First-principles data

Al1 V1 (P2_1/m), on the lattice of NbAl; PBEsol; N(E) within ~0.2 eV of EF 0.788 states/eV per atom; mean Fermi speed 2.427 10⁵ m/s
Cu6 Sc1 Zr1 (P4/mmm); vdW-DF3-opt1; N(E) within ~0.2 eV of EF 0.885 states/eV per atom
La1 Rh2 Zn4 (I4/mmm), on the lattice of LaRh2Cu4; PBEsol; N(E) within ~0.2 eV of EF 0.569 states/eV per atom
Ba1 In3 Zn1 (I-4m2); LDA; N(E) within ~0.2 eV of EF 0.371 states/eV per atom
ordered Sr0.5Ca0.5Cd (Fm-3m), on the lattice of SrCaAg2; r²SCAN+SOC; N(E) within ~0.2 eV of EF 0.628 states/eV per atom; mean Fermi speed 6.265 10⁵ m/s
Ti4MoRu3 (P4/mmm); HSE06; N(E) within ~0.2 eV of EF 0.434 states/eV per atom
N1 Ru2 Zr1 (Cmmm); PBEsol; N(E) within ~0.2 eV of EF 0.651 states/eV per atom; isotropic shear modulus μ (Hill approximation) 87.24 GPa; E_VRH 233.5 GPa; Voigt-Reuss-Hill Poisson ratio ν_VRH 0.339; polycrystalline P-wave velocity 6.190 km s⁻¹; isotropic aggregate VS 3.058 km s⁻¹
Au (R-3m); AM05; N(E) within ~0.2 eV of EF 0.289 states/eV per atom; mean Fermi speed 12.75 10⁵ m/s